* Co7Cr (P4/mmm), +3% biaxial strain in the (001) plane, other dimensions held: MEAM (force field) energy relative to the unstrained structure 25.48 meV/atom, mean in-plane stress σ∥ (positive = tensile) 11.43 GPa
* Pt5Ag (P4/mmm), +1.6% biaxial strain in the (100) plane, other dimensions held: EAM (force field) energy relative to the unstrained structure 10.15 meV/atom, mean in-plane stress σ∥ (positive = tensile) 6.261 GPa